Relaxed structures from a DFT study of interstitial O near the interface of amorphous Al2O3 on amorphous InGa3Zn2O8

They can include metastable forms and reference structures, such as a clean host or a free molecule. Learned potentials proposed many of the starting structures, and made any amorphous part.

A periodic cell (Al52Ga30In10O159Zn20), relaxed in r2SCAN:
271
Lattice="11 0 0 0 11 0 0 0 25.3497" pbc="T T T"
Ga 8.356 3.884 0.219
O 7.857 9.376 0.23
O 0.275 9.901 0.269
In 2.501 3.9 0.425
Zn 7.548 0.328 0.7
Zn 3.595 0.694 0.676
O 5.632 7.19 0.778
Ga 9.579 9.089 0.922
Ga 5.536 5.222 0.954
Ga 3.402 7.329 1.002
O 3.679 5.465 1.148
O 5.771 3.184 1.198
O 8.939 5.444 1.16
In 10.965 6.182 1.243
O 1.492 7.722 1.198
O 8.975 2.807 1.606
O 0.359 0.98 1.75
O 2.978 2.298 1.68
Zn 10.921 2.861 1.682
O 3.285 10.109 1.708
Zn 1.435 9.722 1.882
O 8.987 10.555 2.131
O 6.279 0.358 2.181
O 0.775 4.457 2.317
O 9.859 7.795 2.324
Ga 6.04 2.102 2.616
O 6.017 5.487 2.788
Zn 8.299 6.403 2.759
O 3.911 7.818 2.76
O 7.267 7.995 3.101
Ga 10.289 0.383 3.151
Ga 5.62 7.282 3.249
Zn 8.694 3.694 3.254
Ga 3.852 9.863 3.422
Ga 2.826 2.019 3.462
In 7.302 10.011 3.456
O 0.38 9.834 3.589
O 4.651 2.547 3.864
O 7.285 2.473 3.932
Zn 4.785 4.589 3.918
O 0.946 6.716 3.868
Ga 10.713 8.074 3.948
O 2.875 0.344 4.121
Ga 1.26 4.808 4.063
O 10.023 1.863 4.274
O 8.74 5.248 4.299
Zn 2.797 7.13 4.311
O 5.427 9.76 4.351
O 1.749 2.942 4.587
O 3.1 5.206 4.654
O 8.666 10.694 4.924
O 2.963 8.907 5.016
O 5.172 7.201 5.101
Zn 1.612 10.326 5.099
Ga 8.32 1.542 5.192
Ga 5.488 2.463 5.563
O 5.911 4.269 5.633
O 10.067 8.034 5.639
O 0.521 4.708 5.81
Zn 10.718 2.918 5.857
Ga 4.656 8.834 5.914
O 6.67 1.169 6.108
In 7.832 4.997 6.2
Zn 4.814 5.895 6.41
O 8.773 2.878 6.488
In 2.452 3.907 6.518
Zn 10.763 6.343 6.568
O 4.036 2.447 6.721
In 9.154 9.602 6.694
O 0.605 10.318 6.697
O 4.585 10.43 6.916
O 7.135 9.185 7.205
O 1.356 7.059 7.432
Ga 6.333 10.824 7.366
O 0.972 2.498 7.461
O 9.214 5.758 7.477
Zn 1.586 0.665 7.622
O 6.358 6.032 7.622
O 3.631 5.141 7.725
O 4.271 8.031 7.722
Ga 0.881 8.75 7.75
O 8.898 0.276 8.082
Ga 4.444 1.925 8.436
In 8.063 2.228 8.467
O 10.155 8.879 8.484
Ga 3.897 9.77 8.583
O 3.167 0.661 8.738
O 6.135 1.18 8.686
Zn 2.894 6.745 8.693
In 6.225 7.849 8.757
Ga 5.54 4.88 8.925
O 2.102 9.399 8.914
O 7.203 4.026 9.091
Zn 8.861 5.114 9.237
Ga 0.421 2.709 9.257
O 9.692 3.204 9.527
O 4.585 3.364 9.567
O 5.493 9.718 9.587
O 0.278 0.866 9.777
O 1.639 3.973 9.849
Ga 9.614 10.94 9.795
O 4.916 6.351 9.937
Ga 9.537 7.932 9.928
O 7.807 7.387 9.996
Zn 1.871 10.873 10.274
O 10.062 6.241 10.394
Zn 6.297 0.238 10.55
O 8.213 0.997 10.558
O 2.093 6.928 10.614
Ga 3.199 3.513 10.75
O 2.898 1.584 10.893
O 9.85 9.49 11.01
In 0.755 5.409 11.185
O 2.984 9.774 11.345
In 9.114 2.581 11.663
Zn 7.919 6.33 11.733
Ga 4.536 6.438 11.756
Ga 2.206 8.258 11.917
O 10.959 3.526 12.001
O 3.653 4.787 12.002
O 5.368 0.958 12.088
O 2.616 2.279 12.223
O 8.226 4.467 12.168
O 6.162 6.936 12.415
Zn 3.726 0.091 12.526
O 10.264 1.063 12.858
Ga 9.888 9.13 12.873
Ga 1.023 1.536 12.964
O 3.548 7.496 12.975
O 8.564 7.839 12.994
O 0.653 8.326 13.027
O 0.616 5.646 13.305
Ga 6.181 1.855 13.423
O 1.968 0.041 13.488
O 8.026 2.12 13.644
Ga 6.804 8.244 13.578
O 5.978 3.668 13.668
Al 0.004 4.071 13.705
Zn 4.089 4.131 13.738
Al 7.803 4.094 13.846
O 6.609 10.034 13.807
O 1.168 2.865 14.182
Al 0.706 7.059 14.307
O 9.725 10.027 14.475
Ga 9.42 0.941 14.633
O 9.521 4.043 14.639
O 7.495 5.612 14.803
Al 3.772 7.505 14.813
O 4.22 5.705 15.011
O 5.512 1.357 15.128
O 5.781 7.619 15.099
O 3.398 9.314 15.087
Al 2.026 10.474 15.145
O 2.117 6.799 15.266
Al 6.484 10.847 15.334
O 10.351 7.274 15.375
O 3.295 3.434 15.488
Al 5.88 5.792 15.636
Al 8.782 6.488 15.749
O 8.069 0.374 15.942
Al 1.444 2.527 15.913
Al 2.581 5.137 15.894
O 2.293 0.966 16.039
O 10.517 1.896 15.962
Al 9.972 8.992 15.987
O 0.715 9.646 16.043
O 8.278 8.212 16.092
Al 4.798 2.704 16.163
O 0.88 4.304 16.199
Al 9.838 3.571 16.434
O 5.837 4.128 16.485
O 5.765 9.811 16.533
Al 4.1 9.374 16.735
Al 6.607 8.214 16.752
O 8.125 2.878 16.979
O 9.019 5.186 16.959
O 4.112 7.665 17.021
O 6.718 6.375 17.194
Al 7.347 4.426 17.389
Al 8.035 1.219 17.505
O 2.728 5.326 17.637
O 2.95 10.211 17.648
O 4.371 1.953 17.663
O 1.616 2.528 17.832
Al 1.202 9.628 17.777
Al 2.752 1.029 17.933
O 10.251 9.119 18.092
O 10.361 3.462 18.246
Al 1.25 4.365 18.224
Al 2.955 6.998 18.168
O 1.48 7.966 18.241
O 6.601 0.623 18.341
O 9.426 0.816 18.518
O 6.925 8.55 18.473
O 0.961 0.2 18.605
Al 10.99 1.807 18.576
O 0.19 5.747 18.581
Al 7.325 6.847 18.949
Al 9.544 5.065 18.971
Al 10.831 7.44 18.961
O 7.577 4.792 19.107
O 9.069 6.879 19.104
Al 5.206 1.567 19.217
Al 6.456 10.075 19.391
Al 9.531 10.24 19.357
O 3.479 0.939 19.679
O 4.81 9.36 19.67
O 3.537 6.831 19.803
O 1.944 4.262 20.033
O 6.031 2.923 20.132
O 6.035 6.457 20.106
O 8.035 10.072 20.242
O 0.54 1.885 20.285
Al 1.062 0.141 20.494
Al 6.215 4.713 20.531
O 5.795 0.473 20.635
O 2.19 9.74 20.6
O 9.858 4.711 20.692
O 0.269 7.5 20.681
Al 4.982 7.84 20.661
Al 3.864 10.479 20.691
Al 3.004 5.492 20.798
O 10.518 10.307 20.784
Al 1.389 3.055 21.22
O 4.438 4.615 21.39
Al 6.64 1.832 21.483
Al 0.127 5.828 21.543
Al 1.815 8.145 21.539
O 6.322 8.58 21.655
O 1.885 6.25 21.93
O 3.672 8.209 21.91
Al 7.684 9.568 21.909
O 8.321 2.348 21.972
O 7.255 4.887 22.039
Al 8.938 4.214 22.148
O 2.76 2.45 22.239
O 1.09 0.379 22.293
O 0.509 3.993 22.395
O 3.998 10.935 22.497
Al 10.705 10.165 22.602
Al 4.195 3.402 22.661
O 9.174 9.055 22.735
O 5.693 2.474 22.846
O 9.866 6.035 22.784
O 7.184 0.097 22.869
Al 2.561 0.832 23.046
O 0.892 8.813 23.043
Al 8.518 1.36 23.46
Al 6.643 5.771 23.456
O 5.068 6.389 23.486
Al 4.283 7.914 23.503
Al 5.455 10.798 23.54
Al 9.315 7.471 23.559
O 10.018 0.48 23.881
O 9.317 3.765 23.937
Al 0.083 3.983 24.065
O 7.648 7.11 24.06
O 5.444 9.144 24.18
O 4.085 3.489 24.424
O 2.947 8.018 24.65
O 2.152 0.575 24.705
Al 5.748 2.605 24.763
O 6.688 4.574 24.828
Al 1.118 8.385 24.784
O 5.174 0.872 24.908
O 7.579 1.929 24.865
O 0.963 5.179 24.999
O 10.328 7.704 25.001
O 0.55 2.609 25.081
Al 6.646 8.194 25.088
Al 0.438 0.761 25.222

A periodic cell (Al52Ga30In10O159Zn20), relaxed in r2SCAN:
271
Lattice="11 0 0 0 11 0 0 0 25.3497" pbc="T T T"
Ga 8.373 3.889 0.229
O 7.879 9.37 0.242
O 0.295 9.9 0.285
In 2.514 3.891 0.442
Zn 7.601 0.337 0.71
Zn 3.611 0.671 0.686
O 5.618 7.18 0.744
Ga 9.601 9.076 0.94
Ga 5.542 5.213 0.968
Ga 3.433 7.329 1.013
O 5.786 3.175 1.211
O 8.963 5.446 1.159
O 3.686 5.459 1.162
O 1.515 7.719 1.203
In 10.993 6.174 1.252
O 8.992 2.802 1.607
O 2.996 2.281 1.686
Zn 10.937 2.857 1.703
O 3.309 10.086 1.723
O 0.376 0.976 1.777
Zn 1.455 9.711 1.906
O 9.018 10.549 2.136
O 6.292 0.336 2.156
O 0.804 4.451 2.331
O 9.887 7.779 2.342
Ga 6.051 2.074 2.622
O 6.02 5.479 2.798
Zn 8.322 6.373 2.777
O 3.943 7.801 2.783
O 7.283 7.974 3.08
Ga 10.313 0.364 3.188
Zn 8.71 3.636 3.286
Ga 5.643 7.264 3.303
Ga 3.873 9.836 3.445
In 7.317 9.995 3.436
Ga 2.837 1.995 3.468
O 0.409 9.815 3.621
O 7.31 2.404 3.932
O 4.666 2.503 3.879
Zn 4.807 4.541 3.925
O 0.996 6.705 3.876
Ga 10.752 8.05 3.963
O 2.884 0.32 4.125
Ga 1.299 4.797 4.085
O 10.031 1.841 4.314
O 8.732 5.205 4.312
Zn 2.837 7.123 4.35
O 5.459 9.745 4.359
O 1.781 2.94 4.594
O 3.143 5.199 4.702
O 8.687 10.646 4.912
O 5.221 7.187 5.145
O 3.025 8.895 5.052
Zn 1.66 10.302 5.15
Ga 8.321 1.489 5.228
Ga 5.478 2.395 5.596
O 5.915 4.205 5.626
O 10.084 7.963 5.647
O 0.542 4.7 5.825
Zn 10.708 2.92 5.904
Ga 4.739 8.841 5.962
O 6.673 1.119 6.136
In 7.821 4.947 6.215
Zn 4.818 5.838 6.399
O 8.768 2.842 6.516
In 2.45 3.858 6.566
Zn 10.776 6.301 6.638
In 9.083 9.476 6.656
O 0.636 10.279 6.726
O 4.041 2.414 6.768
O 4.627 10.43 6.979
O 7.053 9.054 7.123
O 0.965 2.523 7.493
O 9.197 5.715 7.495
O 1.338 7.051 7.528
Ga 6.416 10.775 7.456
O 6.334 5.936 7.632
Zn 1.487 0.669 7.723
O 4.267 8.01 7.744
O 3.677 5.079 7.757
Ga 0.883 8.757 7.823
O 8.646 0.151 8.006
Ga 4.422 1.883 8.485
In 8.042 2.209 8.492
O 10.118 8.927 8.516
Ga 3.907 9.757 8.616
O 6.114 1.159 8.736
Zn 2.944 6.733 8.697
O 3.141 0.647 8.841
In 6.227 7.745 8.765
Ga 5.436 4.769 8.963
O 2.113 9.366 9.011
O 7.144 3.989 9.124
Ga 0.433 2.733 9.341
Zn 8.856 5.122 9.296
O 0.193 0.782 9.516
O 9.668 3.193 9.531
O 5.563 9.65 9.556
O 4.495 3.24 9.723
Ga 9.57 10.83 9.666
O 1.716 3.948 9.868
O 4.904 6.276 9.931
O 7.883 7.198 9.927
Ga 9.59 7.866 9.963
O 10.299 6.232 10.272
Zn 1.838 10.952 10.285
Zn 6.369 0.155 10.54
O 8.242 0.955 10.486
O 2.348 7.023 10.717
Ga 3.164 3.231 11.027
O 9.792 9.458 10.999
In 0.96 5.425 11.193
O 2.071 1.693 11.282
O 3.023 9.944 11.408
In 9.053 2.58 11.649
Zn 7.722 6.318 11.725
Ga 4.268 6.483 11.686
O 10.933 3.527 11.963
O 3.312 4.842 12.034
Ga 2.226 8.435 11.997
O 8.204 4.515 12.118
O 5.522 0.588 12.197
O 5.977 6.997 12.31
Zn 3.588 0.462 12.495
O 4.084 2.44 12.668
O 10.187 1.104 12.847
Ga 0.958 1.608 12.774
O 8.459 7.842 12.932
Ga 9.806 9.119 12.859
O 0.617 8.369 13.011
O 3.477 7.561 13.052
Ga 5.942 2.07 13.32
O 0.589 5.669 13.282
O 1.896 0.147 13.492
O 7.874 2.191 13.518
Ga 6.691 8.235 13.498
Al 0.009 4.076 13.658
Zn 4.002 4.134 13.714
O 5.981 3.898 13.763
Al 7.812 4.127 13.814
O 6.669 10.03 13.776
O 1.25 2.885 14.056
Al 0.695 7.08 14.278
O 9.707 10.044 14.444
Ga 9.409 0.971 14.591
O 9.521 4.007 14.589
O 7.546 5.671 14.769
Al 3.73 7.532 14.861
O 4.175 5.713 15.003
O 5.489 1.437 15.082
O 5.758 7.619 15.059
O 3.346 9.358 15.086
Al 1.989 10.527 15.117
O 2.071 6.822 15.293
O 10.334 7.316 15.338
Al 6.466 10.94 15.254
O 3.256 3.462 15.544
Al 5.889 5.755 15.532
Al 1.47 2.544 15.831
Al 8.77 6.544 15.757
O 8.056 0.443 15.884
O 10.544 1.917 15.903
Al 2.546 5.159 15.891
Al 9.966 9.03 15.948
O 2.31 0.985 16.044
O 0.691 9.699 16.046
O 0.845 4.306 16.142
O 8.281 8.268 16.098
Al 4.787 2.738 16.159
Al 9.871 3.599 16.393
O 5.759 9.859 16.448
O 5.834 4.153 16.489
Al 6.589 8.247 16.691
Al 4.09 9.44 16.699
O 9.043 5.214 16.933
O 8.148 2.912 16.96
O 4.09 7.716 16.977
O 6.736 6.399 17.136
Al 7.359 4.459 17.352
Al 8.04 1.251 17.47
O 2.693 5.356 17.632
O 4.381 1.976 17.662
O 2.961 10.239 17.677
O 1.613 2.553 17.815
Al 1.203 9.659 17.771
Al 2.757 1.065 17.924
Al 2.951 7.03 18.141
O 10.259 9.141 18.111
O 10.373 3.489 18.231
Al 1.24 4.37 18.224
O 1.479 7.995 18.238
O 6.611 0.644 18.318
O 6.886 8.576 18.426
O 9.427 0.837 18.495
O 0.96 0.222 18.612
Al -0.001 1.831 18.562
O 0.19 5.77 18.592
Al 7.313 6.876 18.895
Al 10.823 7.474 18.941
Al 9.534 5.084 18.953
O 7.581 4.821 19.076
O 9.062 6.906 19.081
Al 5.218 1.596 19.207
Al 6.462 10.102 19.357
Al 9.536 10.268 19.351
O 3.487 0.975 19.681
O 4.826 9.384 19.693
O 3.549 6.85 19.776
O 1.943 4.274 20.029
O 6.048 2.951 20.125
O 6.047 6.483 20.085
O 8.032 10.058 20.225
O 0.537 1.907 20.283
Al 1.061 0.164 20.494
Al 6.234 4.74 20.514
O 5.814 0.502 20.621
O 2.197 9.763 20.607
O 9.85 4.73 20.68
O 0.262 7.521 20.674
Al 4.983 7.85 20.655
Al 3.868 10.516 20.684
Al 3.013 5.506 20.767
O 10.513 10.333 20.792
Al 1.396 3.067 21.222
O 4.44 4.633 21.377
Al 6.649 1.861 21.476
Al 0.117 5.834 21.532
Al 1.822 8.174 21.541
O 6.326 8.578 21.671
O 1.878 6.272 21.888
O 3.675 8.201 21.912
Al 7.695 9.575 21.903
O 8.332 2.357 21.974
O 7.264 4.899 22.033
Al 8.947 4.222 22.149
O 2.765 2.47 22.249
O 1.098 0.399 22.295
O 0.505 4.009 22.39
O 4.008 10.948 22.491
Al 10.712 10.182 22.61
Al 4.205 3.425 22.662
O 9.182 9.061 22.733
O 5.703 2.493 22.843
O 9.867 6.052 22.776
O 7.194 0.099 22.865
O 0.902 8.826 23.047
Al 2.571 0.846 23.052
Al 8.524 1.36 23.459
Al 6.659 5.771 23.461
O 5.08 6.389 23.455
Al 4.296 7.916 23.506
Al 5.466 10.807 23.537
Al 9.324 7.482 23.567
O 10.025 0.48 23.89
O 9.328 3.779 23.939
Al 0.095 3.975 24.07
O 7.657 7.114 24.065
O 5.461 9.149 24.174
O 4.099 3.505 24.428
O 2.164 0.572 24.71
O 2.962 8.014 24.652
Al 5.756 2.609 24.768
O 6.698 4.576 24.836
Al 1.136 8.39 24.793
O 5.17 0.881 24.897
O 7.589 1.929 24.865
O 0.98 5.171 25
O 10.346 7.705 25.005
O 0.557 2.603 25.092
Al 6.659 8.2 25.095
Al 0.454 0.756 25.245

A periodic cell (Al52Ga30In10O159Zn20, charge -1, net moment 1 μB), relaxed in r2SCAN:
271
Lattice="11 0 0 0 11 0 0 0 25.3497" pbc="T T T"
Ga 8.346 3.856 0.195
O 7.816 9.343 0.226
O 0.246 9.863 0.258
In 2.501 3.873 0.428
Zn 7.499 0.317 0.744
Zn 3.574 0.653 0.707
O 5.62 7.136 0.761
Ga 9.54 9.067 0.915
Ga 5.521 5.207 1.028
Ga 3.375 7.295 1.048
O 8.885 5.422 1.145
O 5.725 3.18 1.227
O 3.655 5.434 1.163
In 10.918 6.155 1.237
O 1.458 7.689 1.212
O 9.017 2.765 1.53
O 2.937 2.266 1.705
Zn 10.959 2.813 1.666
O 3.234 10.054 1.718
O 0.316 0.921 1.754
Zn 1.37 9.705 1.9
O 8.919 10.527 2.113
O 6.226 0.367 2.243
O 0.707 4.447 2.325
O 9.808 7.772 2.316
Ga 5.976 2.122 2.676
Zn 8.222 6.383 2.724
O 3.868 7.761 2.817
O 5.947 5.498 2.884
Ga 10.196 0.36 3.164
Zn 8.782 3.636 3.19
O 7.219 7.948 3.217
Ga 3.757 9.791 3.446
Ga 2.77 2.006 3.497
Ga 5.557 7.284 3.454
In 7.228 9.986 3.494
O 0.303 9.814 3.593
O 4.586 2.536 3.937
O 7.286 2.563 3.874
O 0.892 6.713 3.928
Zn 4.733 4.588 4.04
Ga 10.639 8.05 3.961
O 2.82 0.314 4.125
Ga 1.166 4.792 4.076
O 9.931 1.9 4.222
O 8.803 5.22 4.213
O 5.347 9.577 4.343
Zn 2.761 7.068 4.443
O 1.632 2.896 4.594
O 2.985 5.131 4.646
O 8.665 10.734 4.845
O 2.86 8.899 5.043
Zn 1.521 10.341 5.116
Ga 8.195 1.562 5.161
O 4.933 7.085 5.252
O 9.936 8.016 5.637
Ga 5.336 2.409 5.686
O 5.872 4.201 5.732
Zn 10.682 2.814 5.817
O 0.389 4.682 5.819
O 6.529 1.052 5.93
In 7.877 4.919 6.047
Ga 4.537 8.85 5.987
O 8.665 2.851 6.495
In 2.312 3.921 6.557
Zn 10.69 6.36 6.561
Zn 4.931 5.736 6.711
In 9.094 9.671 6.658
O 0.425 10.348 6.652
O 3.904 2.511 6.838
O 4.466 10.52 6.903
O 6.704 6.404 7.112
O 7.056 9.27 7.07
O 0.852 2.4 7.407
O 1.242 7.131 7.437
O 9.182 5.627 7.502
Ga 6.238 10.888 7.451
Zn 1.571 0.599 7.718
O 3.439 5.193 7.698
Ga 0.76 8.81 7.748
O 4.213 8.12 7.76
O 8.741 0.299 8.073
O 6.084 1.439 8.508
In 7.948 2.302 8.521
O 10.036 8.911 8.527
Ga 4.413 2.159 8.586
In 6.292 7.902 8.597
Ga 3.859 9.902 8.599
Zn 2.849 6.766 8.675
O 2.004 9.714 8.713
O 3.184 0.853 8.954
Ga 0.254 2.655 9.184
O 7.064 4.234 9.216
Zn 8.802 5.161 9.333
O 5.61 9.886 9.338
O 9.545 3.181 9.549
O 0.15 0.825 9.719
O 1.531 3.845 9.729
O 4.872 6.621 9.797
Ga 9.503 10.866 9.753
O 7.779 7.255 9.95
O 4.468 3.4 9.966
Ga 9.518 7.868 9.976
Ga 5.638 4.889 10.143
Zn 1.853 0.036 10.327
O 10.055 6.194 10.511
O 1.902 7.039 10.46
O 8.121 0.837 10.641
Ga 2.875 3.241 10.911
O 9.793 9.428 11.032
Zn 6.309 10.644 11.015
In 0.883 5.341 11.205
O 2.985 9.745 11.203
O 2.349 1.601 11.533
Ga 5.009 7.29 11.56
In 9.117 2.41 11.706
Ga 2.183 8.237 11.828
O 5.905 5.668 11.898
Zn 8.027 6.215 11.872
O 6.03 8.76 11.905
O 10.996 3.377 11.972
O 5.278 0.881 12.127
O 2.934 4.588 12.095
O 8.306 4.325 12.196
Zn 3.595 0.099 12.498
O 3.631 7.502 12.822
O 10.261 0.952 12.884
Ga 1.021 1.496 12.85
Ga 9.913 9.094 12.873
O 8.49 7.814 13.011
O 0.672 8.282 13.003
Zn 4.526 4.638 13.134
O 0.411 5.612 13.275
Ga 6.177 1.677 13.491
O 1.921 10.974 13.496
Ga 6.87 8.635 13.562
O 8.03 2.02 13.714
O 6.003 3.529 13.671
Al 0.014 3.972 13.668
Al 7.824 3.953 13.86
O 6.846 10.399 13.956
O 1.222 2.777 14.117
Al 0.686 6.992 14.266
O 9.736 9.956 14.483
O 9.54 3.927 14.632
Ga 9.455 0.885 14.674
O 7.529 5.555 14.734
Al 3.811 7.481 14.667
O 4.303 5.685 14.872
O 5.836 7.662 14.893
O 3.397 9.259 15.044
O 2.172 6.726 15.106
Al 2.029 10.441 15.142
O 5.551 1.388 15.262
O 10.377 7.25 15.382
O 3.239 3.407 15.6
Al 5.928 5.782 15.564
Al 6.572 10.973 15.563
Al 8.789 6.466 15.706
Al 2.639 5.082 15.79
Al 1.551 2.515 15.864
O 2.343 0.917 16.04
O 10.569 1.84 15.986
Al 9.996 8.965 16.001
O 8.209 0.318 16.105
O 8.299 8.197 16.067
O 0.733 9.62 16.058
Al 4.774 2.758 16.16
O 0.849 4.264 16.154
Al 9.919 3.544 16.408
O 5.856 4.155 16.465
O 5.773 9.768 16.515
Al 6.638 8.205 16.723
Al 4.107 9.321 16.678
O 9.038 5.165 16.92
O 8.157 2.859 16.995
O 4.176 7.615 16.971
O 6.744 6.395 17.113
Al 7.378 4.402 17.349
Al 8.113 1.238 17.601
O 2.724 5.331 17.551
O 2.998 10.168 17.638
O 4.402 1.97 17.68
O 1.647 2.506 17.822
Al 1.244 9.609 17.78
Al 2.797 1.011 17.913
Al 2.996 6.97 18.124
O 10.274 9.097 18.103
O 10.392 3.446 18.238
Al 1.272 4.349 18.16
O 1.517 7.939 18.218
O 6.627 0.596 18.328
O 6.948 8.532 18.452
O 1.002 0.171 18.608
O 9.474 0.821 18.617
Al 0.047 1.792 18.558
O 0.212 5.727 18.558
Al 9.568 5.043 18.941
Al 7.344 6.825 18.917
Al 10.857 7.417 18.938
O 7.577 4.798 19.065
O 9.09 6.855 19.076
Al 5.228 1.553 19.21
Al 6.476 10.048 19.384
Al 9.555 10.209 19.376
O 3.51 0.908 19.67
O 4.838 9.334 19.689
O 3.561 6.802 19.772
O 1.961 4.247 20.004
O 6.061 2.908 20.127
O 6.054 6.443 20.085
O 8.049 10.033 20.249
O 0.574 1.858 20.282
Al 1.078 0.118 20.499
Al 6.226 4.7 20.514
O 5.824 0.459 20.63
O 2.208 9.717 20.604
O 9.857 4.687 20.672
O 0.281 7.478 20.663
Al 4.997 7.812 20.669
Al 3.881 10.458 20.69
Al 3.014 5.473 20.772
O 10.542 10.268 20.798
Al 1.408 3.046 21.199
O 4.444 4.589 21.37
Al 6.641 1.822 21.488
Al 0.13 5.805 21.523
Al 1.82 8.12 21.536
O 6.333 8.538 21.674
O 1.892 6.222 21.91
O 3.673 8.169 21.912
Al 7.684 9.54 21.918
O 8.319 2.316 21.984
O 7.256 4.86 22.032
Al 8.944 4.196 22.138
O 2.762 2.427 22.232
O 1.098 0.347 22.303
O 0.515 3.973 22.379
O 4.007 10.918 22.498
Al 10.712 10.134 22.61
Al 4.193 3.385 22.654
O 9.175 9.026 22.74
O 5.686 2.452 22.849
O 9.862 6.013 22.759
O 7.176 0.057 22.889
O 0.894 8.775 23.047
Al 2.565 0.811 23.055
Al 8.499 1.32 23.473
Al 6.629 5.724 23.462
O 5.056 6.346 23.457
Al 4.261 7.864 23.516
Al 9.302 7.436 23.552
Al 5.448 10.767 23.562
O 10.01 0.452 23.88
O 9.322 3.746 23.923
Al 0.089 3.94 24.053
O 7.636 7.067 24.055
O 5.415 9.106 24.187
O 4.065 3.455 24.418
O 2.15 0.529 24.712
O 2.931 7.962 24.671
Al 5.731 2.596 24.778
O 6.662 4.525 24.832
Al 1.105 8.344 24.795
O 5.158 0.848 24.929
O 7.552 1.899 24.87
O 0.943 5.14 25.006
O 10.307 7.665 24.997
O 0.567 2.565 25.062
Al 6.624 8.148 25.08
Al 0.426 0.718 25.22
